{"compound": "RbKGa2H2", "space_group": "Cm", "method": "r²SCAN", "ΔE_mix vs. R-3m KGaH and R-3m RbGaH [meV per atom]": 2.983}